Calculated properties

Q: What does HSE06 give for Cs2CdU3O12 (R-3m)?
A: The calculated E<sub>g</sub> is 0.00 eV.

Q: What does r2SCAN+U+rVV10 give for F<sub>2</sub>NiTe (R-3m, rhombohedral)?
A: The α<sub>s</sub> (opaque sample) is 40 %, the visible light transmittance of a 10 nm film is 62 %, the width of the photon-energy range with hyperbolic dispersion is 2.15 eV and the mean ε2 over 800–2500 nm (interband only, no Drude term) is 0.00.

Task: estimate the r2SCAN result for FeNi2Pt (I4/mmm).
Answer: magnetization 1.21 T and P(E<sub>F</sub>) -66 %

Q: What does r2SCAN give for Mg5Pd3Zn (P63/mcm)?
A: The L* is 89, the CIELAB red-green coordinate a* is 1, the colour coordinate b* is 6 and the CIELAB chroma C* is 6.

Task: estimate the r2SCAN+U result for Ba<sub>2</sub>Cu<sub>3</sub>HoO<sub>6</sub> (P4/mmm, tetragonal).
Answer: 5p-projected electron count per Ba site in the occupied bands 5.9, VBM-referenced center of mass of the occupied Ba 5p partial DOS -11.43 eV, 5d-projected electron count per Ho site in the occupied bands 1.2, VBM-referenced center of mass of the occupied Ho 5d partial DOS -3.72 eV, 3d-projected electron count per Cu site in the occupied bands 9.4 and VBM-referenced center of mass of the occupied Cu 3d partial DOS -3.48 eV

Task: estimate the r2SCAN result for AmN<sub>3</sub>P (C222<sub>1</sub>, orthorhombic).
Answer: P-site V<sub>zz</sub> 1.71 ×10²¹ V/m² and quadrupole asymmetry parameter for phosphorus 0.00

Task: estimate the r2SCAN result for Al<sub>2</sub>PdRu (P4/mmm, tetragonal).
Answer: DOS(E<sub>F</sub>) 0.18 per eV per atom

Q: What does r2SCAN+U give for C<sub>2</sub>MgO<sub>6</sub>V (R-3, rhombohedral)?
A: The 3d-projected electron count per V site in the occupied bands is 3.5, the VBM-referenced center of mass of the occupied V 3d partial DOS is -0.73 eV, the 2p-projected electron count per C site in the occupied bands is 1.4, the VBM-referenced center of mass of the occupied C 2p partial DOS is -8.84 eV, the 2p-projected electron count per O site in the occupied bands is 4.9 and the VBM-referenced center of mass of the occupied O 2p partial DOS is -6.03 eV.

Q: What does r2SCAN give for Cr<sub>5</sub>VW<sub>4</sub> (P4/mmm, tetragonal)?
A: The real part of the dielectric function at 633 nm is 4.6 and the imaginary relative permittivity (2nk) at 633 nm is 35.

Q: What does r2SCAN+rVV10 shifted to the HSE06 gap give for TlPu2Br6 (P-31m)?
A: The n(E ⊥ c) at 589 nm is 2.04 and the refractive index n in the crystallographic c direction at λ = 589 nm is 2.12.

Q: What does r2SCAN give for CaMnB4 (Pbam)?
A: The average Ca Bader charge is 1.35 e, the average Mn Bader charge is 0.77 e and the average B Bader charge is -0.53 e.

Q: What does r2SCAN give for Pu2TcAu (P4/mmm)?
A: The absorption cross section per unit volume of a small sphere in water from 400 to 700 nm is 12 μm²/μm³ and the absorption cross section per unit volume of a small sphere in water from 700 to 1350 nm is 3.9 μm²/μm³.

Q: What does r2SCAN give for MnN<sub>6</sub>Zr<sub>5</sub> (C2/m, monoclinic)?
A: The NN Zr–N separation is 2.26 Å and the NN Mn–N separation is 2.28 Å.

Q: What does r2SCAN shifted to the HSE06 gap give for FO<sub>4</sub>SrTc (C2/m, monoclinic)?
A: The direct optical absorption onset E<sub>onset</sub> at 1 μm⁻¹ is 4.79 eV, the calculated absorption onset energy minus bandgap is 0.14 eV, the direct optical absorption onset E<sub>onset</sub> at 10 μm⁻¹ is 5.01 eV, the direct absorption coefficient at 589 nm is 0.00 per μm and the theoretical maximum power conversion efficiency of a 0.5 μm thick solar cell from direct absorption is 0.0 %.

Q: What does r2SCAN give for SrNiPdSb2 (P4/nmm)?
A: The 5p-projected electron count per Sb site in the occupied bands is 3.8 and the normalized first moment of the occupied Sb 5p projected density of states about E<sub>F</sub> is -3.45 eV.

Task: estimate the r2SCAN+rVV10 result for LaSbTe (Pnma).
Answer: V/N 31.3 A^3/atom